Calculated properties

Formula, Space group, Functional, Volume per atom [Å³ per atom]
PdNiTe2Se2, "P2/m, No. 10", PET-OMat-S (machine-learned potential), 22